Computed values

Compound; Space group; System; Method; Remark; Electron affinity [eV]; measured
antifluorite dimagnesium germanide(111); -; 14.7-Å-thick slab; SCAN; -; 2.66; -
Al2CTe(11-20); R3m; 11.0-Å-thick slab; HSE06@PBE; -; 3.71; -
wurtzite GeC; P63mc; (10-10) surface, 11.3 Å film, hydrogen-capped; PBE+D3(BJ); -; 1.81; -
pyrite-type PtP2; Pa-3; (001) surface, 5.7 Å film; DFT (PBEsol); -; 4.93; -
magnesium monoxide (MgO); -; (001)-oriented surface, 8.5-Å-thick slab; PBE+D4; -; 1.56; MgO (Fm-3m): electron affinity 1 eV
NaLiY2Se4(010); C2/m; 10.1-Å-thick slab; vdW-DF2; -; 3.22; -
SnGeSSe3; Pm; 2D sheet, layer count 1; r2SCAN+D3(BJ); doubtful; 5.50; -
InAl3N4(010); Cm; 8.0-Å-thick slab; HSE06@PBE; -; 3.48; -